Formula, Symmetry, System, Functional, Remark, Result
"SiO2 (amorphous, dried, strained and exposed Si, free OH: 1.4/nm²)", -, "surface Si atom (bonded to 4 O, and to O of the adsorbate; 1.5 Å below the adsorbate-free surface's top heavy atom) beside intact adsorbed EtCOOH, adsorbed at an areal density of 0.69/nm²", r2SCAN ΔSCF on r2SCAN+rVV10 geometries, "its lab check passed, but had no case like this; one small patch, and a learned potential made the glass; the surface is metastable, as it has a lower form; at best metastable, as a reacted form is lower", Si 2p3/2 XPS binding energy referred to the vacuum level of the surface before adsorption and calibrated to a single measured peak 109.61 eV; Si 2p3/2 binding energy shift relative to the substrate peak 0.80 eV; initial-state component of the Si 2p3/2 binding energy shift with respect to the substrate line 1.00 eV; final-state relaxation term in BE(Si 2p3/2) − BE(substrate Si 2p3/2) -0.20 eV
CHCHCCHO(ads) → CHCHCCO(ads) + H(ads) on the Ir(111) surface, -, -, RPBE//rev-vdW-DF2, not checked against measurements, "energy change of the surface reaction, each species adsorbed on its own -0.23 eV"
the gas-phase dissociative ionization e⁻ + SnMe2(OMe)2 → SnMe(OMe)2 + CH3⁺ + 2 e⁻, -, -, PBE0-D3(BJ)//ωB97X-D3(BJ), not checked against measurements, thermochemical threshold Eth(0 K) 12.77 eV
MgO, -, "vacancy-hydrogen pair (V_Mg–H_i), lowest-energy configuration for each charge state", HSEsol, the supercell may bias an open shell's anisotropy; not checked against measurements, "P_min (q = +1, EF at VBM), lowest principal value of the elastic dipole tensor Pij (P > 0 for expansion) 0.1 eV; intermediate principal value of the elastic dipole tensor (positive = expansive) for charge state +1, Fermi level at the VBM 3.3 eV; maximum eigenvalue of the elastic dipole tensor Pij for q = +1 and EF = E_VBM (positive = expansive) 3.9 eV"
amorphous 2:1:2 indium-gallium-zinc oxide, -, "O atom (neighbours Ga at 1.80 Å (which has 4 O), In at 2.11 Å (5 O), In at 2.17 Å (5 O); 1.6 Å from the defect) at an O vacancy (charge +2; the missing O was bonded to 2 In, 1 Ga and 1 Zn; nearest metals Zn at 2.0 Å, Ga at 2.4 Å, In at 2.4 Å, In at 2.4 Å and Zn at 3.2 Å)", HSE06 on r2SCAN geometries, such values missed their lab check; a learned potential made the glass; includes a lasting rearrangement of the glass, ¹⁷O quadrupolar coupling constant C_Q 4.13 MHz; EFG asymmetry parameter η 0.73
amorphous AlOF, -, "reaction Al* + 3 F* + HI(g) → Al vacancy + AlF2I(g) + HF(g) at a top Al atom (originally bonded to 4 F and 2 O), with surface reconstruction, 1.39 nm² surface cell", HSE06-D3(BJ)//r2SCAN+rVV10, r2SCAN+rVV10 missed its lab check on which materials etch; one site of one small amorphous model, overall ΔE per removed atom 5.49 eV
"amorphous Si2N2O substrate exposing 1.7 NH2, 3.4 OH and 3.4 NH sites per square nanometer", -, "SiH3Cl adsorbed, 1.18 nm² supercell", HSE06-D3(BJ)//r2SCAN+rVV10, not checked against measurements; one patch of a glass that a learned potential made; the slab has a lower form, E_ads of the molecule (negative = bound) -0.52 eV
amorphous InGaZnO4 with 6.9 OH groups/nm², -, "O atom (bonded to C, and to Ga of the surface) of intact adsorbed HCOOH, adsorbed at an areal density of 0.86/nm²", r2SCAN ΔSCF on r2SCAN+rVV10 geometries, "its lab check passed, but had no case like this; one small patch, and a learned potential made the glass; the surface is metastable, as it has a lower form", O 1s XPS binding energy referred to the vacuum level of the surface before adsorption and calibrated to a single measured peak 537.34 eV; O 1s binding energy shift relative to the substrate peak 2.79 eV; initial-state component of the O 1s binding energy shift with respect to the substrate line 1.29 eV; final-state relaxation term in BE(O 1s) − BE(substrate O 1s) 1.50 eV
the reaction CH3CH2I* → CH2CH2I* + H* on Mo(110) precovered with 2.7 CH2CHCH2 per nm², -, 1.12 nm² cell, harmonic transition-state theory on r2SCAN+rVV10//rev-vdW-DF2, "the same calculation in rev-vdW-DF2 missed its lab check on clean surfaces' barriers; the barrier may be too high, as the path starts above the reactants' lowest state; any barrier to entering the layer is left out; the saddle is mainly another motion than the bond's breaking; further bonds break past the saddle", "log10 of the reactive uptake coefficient at 300 °C, excluding site blocking by the layer 0.0"
GaN, -, "manganese at the gallium position, net magnetization 4 μB (q = 0), 5 μB (q = -1)", DD-r2SCAN, such values missed their lab check, "Franck–Condon relaxation energy in charge state 0 after a vertical transition from charge state -1 0.64 eV; S (q = 0, from the q = -1 geometry) 10; effective vibrational energy ħΩ of the charge 0 state along the 0/-1 configuration coordinate 57 meV; Franck–Condon relaxation energy in charge state -1 after a vertical transition from charge state 0 0.72 eV; S (q = -1, from the q = 0 geometry) 12; effective vibrational energy ħΩ of the charge -1 state along the 0/-1 configuration coordinate 55 meV"
4H-SiC, P63mc, "vacancy of C next to a vacancy of C, 4H polytype, charge +1, spin 1/2, on the hexagonal site of C and the quasi-cubic site of C, about Cs symmetry, nucleus: C with 4 Si at 1.86 to 1.90 Å, 1.86 Å from the atom with the most spin, mean of 2 alike", HSE, -, principal ¹³C hyperfine coupling constant of smallest magnitude 20.4 MHz; A(¹³C) principal value (second largest in magnitude) 20.7 MHz; largest-magnitude principal component of the carbon-13 HFC tensor 37.0 MHz; core contribution to A_iso(¹³C) -5.33 MHz
interstitial-type O defect near the boundary of non-crystalline Al2O3 on non-crystalline InGa3Zn2O8, -, "1.2 Å into the amorphous Al2O3 from interface 2, bonded to 1 Ga + 1 O + 1 Zn at charge +2, bonded to 2 Al + 1 Zn at charge -2, Fermi level at the VBM of amorphous InGa3Zn2O8, against O2 molecules", r²SCAN, one site in one model; its depth differs with its charge; not checked against measurements, E^f (q = +1) 0.82 eV
gas-phase dissociative electron attachment e⁻ + PtMe2(cod) → PtMe2⁻ + cod, -, "cod: 1,5-cyclooctadiene", PBE0-D3(BJ)//ωB97X-D3(BJ), not checked against measurements, thermochemical threshold Eth(0 K) 1.72 eV
Cl-terminated Si(100)-(2×1) (one Cl per dimer atom), -, "C atom (in CH2O2; bonded to H and 2 O, and to Si of the surface) of reacted HCOOH (inserted into a surface Si-Si bond), adsorbed at an areal density of 0.85/nm²", r2SCAN on r2SCAN+rVV10 geometries, other products may be lower, C Bader charge (ground state) 0.44 e; q_Bader(C) with the core hole (hole charge included) -0.28 e; adsorbate Bader electron gain in the core-hole state (overstates charge transfer) 0.40
an adlayer of EtCp on Rh(111), -, 1.57 nm² cell, RPBE//rev-vdW-DF2, "not checked against measurements; a forced packing, past saturation", "mean formation energy per adsorbate at 3.8 per nm², against CH4(g) and H2(g) 8.66 eV"
reaction Co(EtCp)2(g) + Si2H6(g) → CoSi2(s) + 2 cyclo[C(CHCH3)CHCHCHCH](g) + 4 H2(g), -, -, ωB97M-V with measured sublimation enthalpies and rev-vdW-DF2's formation energy of the solid, this method missed its lab check, 298 K reaction enthalpy -0.29 eV
PtSi, Pnma, "unsupported (001) film with a thickness of 1.19 nm, made, 16 atomic planes, Si termination top and bottom, bulk-truncated d12(Si–Pt) = 0.66 Å, 300 K, I ∥ [010]", RPBE on rescaled r2SCAN geometries, not checked against measurements, G_ball/W 7.25 G₀/nm; ballistic conductance per unit cross-sectional area 0.467 ×10¹⁵ S/m²; ballistic conductance per unit area normalised by its bulk value 1.10; (σ/τ)/(σ/τ)_bulk at equal constant τ 0.981
"SiCl2 adsorbate on a fluorinated m-HfO2(-111) slab, 18.3 F atoms/nm²", -, "molecular adsorption, coverage 0.76 nm⁻²", r2SCAN+rVV10, "the surface is metastable, as it has a lower form", energy cost of deforming the surface to its adsorbed geometry 0.21 eV; adsorbate deformation energy 0.07 eV; ΔE_int of the deformed adsorbate and slab -0.82 eV; nonlocal dispersion contribution to the adsorption energy -0.29 eV; ΔZPVE upon adsorption 0.03 eV; harmonic wavenumber of the highest-frequency adsorbate mode 490 1/cm
Ge substitutional at the Sn site of freestanding single-layer 1T-SnSe2, -, -, dielectric-dependent range-separated hybrid r2SCAN, a further charge may be stable, equilibrium charge state at midgap 0.00 e; highest thermodynamically stable charge state 2 e; lower end of the range of stable charges -1 e
elementary step CH3OH* → CH3O* + H* on the Si-terminated (011) surface of IrSi (axes b < a < c), -, -, rev-vdW-DF2, -, "d(O–H) at the transition state for the bond being cleaved 1.22 Å; magnitude of the imaginary vibrational wavenumber at the saddle point, slab kept rigid 1141 1/cm; net QTAIM charge on the adsorbate in the transition state -0.30 e; zero-point energy correction to the forward activation energy -0.16 eV"
neutral O atom interacting with a neutral F atom in vacuum, -, most stable electronic state found, scalar-relativistic r2SCAN, the basis may hold a barely bound electron too tightly, gap from the lowest to the next electron configuration found with the atoms 0.7 Å apart 0.64 eV
polar orthorhombic Hf0.5Zr0.5O2 with Ce substituting for 12.5% of the cations, -, "biaxially strained (-2%) (001) film, one Hf14Zr14Ce4O64 special quasi-random supercell, monodomain state, direction 1 the long axis and direction 3 the polar axis, with P measured from fluorite", r²SCAN, not checked against measurements, "piezoelectric modulus d33,f of a laterally clamped film along the surface normal -1.83 pm/V"
gaseous Zr(CF3)Cl3, -, name: trichloro(trifluoromethyl)zirconium, B2GP-PLYP-D3(BJ)//ωB97X-D3(BJ), not checked against measurements, ionisation energy (vertical) 11.12 eV; adiabatic ionization energy (rearranged cation) 9.54 eV; electron affinity at the fixed neutral geometry 1.42 eV; adiabatic electron affinity (AEA) 1.96 eV; first VDE of the corresponding monoanion 2.47 eV
gas-phase dissociative ionization e⁻ + NtBu → (CH3)2CN + CH3⁺ + 2 e⁻, -, parent molecule: tert-butylnitrene, PBE0-D3(BJ)//ωB97X-D3(BJ), not checked against measurements, thermochemical threshold Eth(0 K) 10.79 eV